An O atom (bonded to 2 Ga and 1 Zn; to 2 Ga and 2 Zn without the defect; 2.37 Å from the defect) at an O vacancy (charge +2; the missing O was bonded to 2 Ga and 1 Zn; nearest metals Ga at 2.1 Å, Ga at 2.7 Å, Zn at 2.7 Å, Ga at 3.4 Å and Zn at 3.9 Å) in amorphous InGaZnO4 cooled from the melt at 270 K/ps was studied in HSE06 on r2SCAN geometries (remark: such values missed their lab check; a learned potential made the glass; the sign means little, as η is near 1), where its quadrupole coupling C_Q of ¹⁷O equals -5.24 MHz.